| formula | space group | system | theory | remark | result | experiment |
|---|---|---|---|---|---|---|
| tetragonal germanium arsenide (100) surface | - | 9.3 Å thick film | DFT-PBE | - | specific surface energy 0.5 J/m2 | - |
| silicon carbide (SiC) | R-3m | (11-20)-oriented surface, 13.9 Å thick film | DFT-HSE06 | doubtful: the step to a band edge, which was taken from another method's bands, may not hold here | calculated minimum direct energy gap 0.211 eV | bulk SiC (3C, F-43m): smallest direct gap 5.8 eV (X5v-X1c critical point transition, assigned with band calculation, reflectivity) |
| NbMo2 | P-3m1 | Ta substituting for Nb, 25% Ta | DFT (LDA) | - | density of states within about 0.4 eV of the Fermi energy 0.582 states/eV per atom | - |
| ZnTi4As4Se (001) surface | I4/mmm | 10.1 Å thick film | rev-vdW-DF2 | - | WF 4.3 eV | - |
| niobium disulfide (NbS2) | - | neutral sulfur-on-niobium antisite in a sheet, 36 atoms per supercell | DFT-PBE | - | z_max − z_min of the atomic positions 3.390 Å; mean radial shift ⟨Δr⟩ of the defect's first neighbours (negative if inward) 0.125 Å; maximum host-atom displacement 0.299 Å | - |
| In2CTe (11-20) surface | R3m | 6.0 Å thick film | DFT-PBE | - | specific surface energy 0.5 J/m2 | - |
| Sc2AlN3 | I4/mmm | neutral Al-on-Sc antisite, 30-atom cell, from the pure elements | DFT-PBEsol | doubtful: it includes the strain energy of another functional's geometry | formation energy E_f 2.0 eV | - |
| lanthanum copper oxysulfide (LaCuOS) | P4/nmm | - | SevenNet-l3i5 (machine-learned potential) | - | E_form -2.1 eV/atom | - |
| magnesium tin oxide MgSnO2 | P21/m | (010)-oriented surface, 5.3 Å thick film | DFT-PBEsol | - | specific surface energy 0.9 J/m2 | - |
| HfTiN2 | P-6m2 | - | DFT-PBEsol | - | min. optical phonon freq. at Γ (imag. as negative) 190.1 cm^-1 | - |
| Ti4CN3 | C2/m | (010) surface, 4.5 Å film | DFT-r2SCAN | doubtful: it includes the strain energy of another functional's geometry | specific surface energy 3.3 J/m2 | - |
| TaMo3S6Se2 | Pm | neutral sulfur-site vacancy (site 5 of 6), 24-atom supercell, elemental reference states | PET-OMat-S (machine-learned potential) | doubtful: it includes the strain energy of another functional's geometry | formation energy E_f 3.0 eV | - |
| indium fluoride (InF3) | R-3c | lead dopant on an indium site, 1/8 substitution | rSCAN | doubtful: it includes the strain energy of another functional's geometry | substitution energy E_sub 2.6 eV | - |
| intermetallic TiCu | - | thin (11-20)-oriented layer, ~8 Å thick, outermost Ti replaced by Al | DFT-PBE | - | density of states within about 0.2 eV of the Fermi energy 0.940 states/eV per atom | - |
| cadmium copper sulfide CdCuS2 | P3m1 | (11-20)-oriented surface, 7.6 Å thick film | MACE-MPA-0 (machine-learned potential) | - | specific surface energy 0.2 J/m2 | - |
| TiMoN2 | P-3m1 | - | SevenNet-l3i5 (machine-learned potential) | - | min. optical phonon freq. at Γ (imag. as negative) -146.3 cm^-1 | - |